Simulation summary

## tetragonal HfCu (space group P4/nmm, No. 129)
r2SCAN results
heat of formation: -0.16 eV per atom

## β-calcium nitride
HSE06 results
heat of formation: -0.73 eV per atom
lab value: Ca3N2 (Ia-3): formation enthalpy = -431 kJ/mol (single crystal, 298 K)

## trigonal MgGa₈V₇O₂₄ (space group P-3m1, No. 164)
r2SCAN+U results
heat of formation: -2.32 eV per atom

## tetragonal Sr₅Bi₂O₂ (space group P4/mmm, No. 123)
r2SCAN+rVV10 results
heat of formation: -1.97 eV per atom

## rhombohedral CuTaO₃ (space group R-3, No. 148)
r2SCAN+U results
heat of formation: -2.31 eV per atom

## Ba12Pd5Cu (space group C2/m)
r2SCAN+rVV10 results
heat of formation: -0.33 eV per atom

## monoclinic Hf₂PtCu (space group P2₁/m, No. 11)
r2SCAN results
heat of formation: -0.70 eV per atom

## Sc4Sb3Te (space group Cmmm)
r2SCAN+rVV10 results
heat of formation: -1.20 eV per atom

## trigonal BaSr₇Ta₃₂O₈₈ (space group P312, No. 149)
r2SCAN results
heat of formation: -3.22 eV per atom

## rhombohedral Y₄HfN₅ (space group R-3m, No. 166)
r2SCAN results
heat of formation: -1.97 eV per atom

## Zr3In2Al (space group P4/mmm)
r2SCAN+rVV10 results
heat of formation: -0.46 eV per atom

## tetragonal Ag₂InGaSe₄ (space group I-4, No. 82)
HSE06 results
heat of formation: -0.57 eV per atom

## triclinic Cu₂MoO₄ (space group P-1, No. 2)
r2SCAN results
heat of formation: -1.33 eV per atom

## GaAsO4 (space group C2221)
r2SCAN results
heat of formation: -1.61 eV per atom
lab value: GaAsO4 (P3121): formation enthalpy = -240.6 kcal/mol (298 K)

## BiScO4 (space group I41md)
r2SCAN results
heat of formation: -2.12 eV per atom

## monoclinic barium hexathiohypodiphosphate (space group P2₁/c, No. 14)
HSE06 results
heat of formation: -1.32 eV per atom